DFT results

r²SCAN run on amorphous multicomponent oxide with In, Ga and Zn cations in a mole ratio of 3:1:1, In atom (bonded to 6 O; 3.53 Å from the defect) at an O vacancy holding one H (charge -1; as H on metal; the missing O was bonded to 2 In and 1 Ga; nearest metals Ga at 1.9 Å, In at 2.2 Å, In at 2.5 Å, In at 3.5 Å and In at 3.7 Å) (remark: such values missed their lab check, which had only other elements; a learned potential made the glass; it may ionize in a larger cell; metals trap two of the electrons, and in HSE06 such forms are almost never as stable as charge +1) finished: quadrupole coupling C_Q of ¹¹⁵In = 166 MHz, field-gradient asymmetry η = 0.70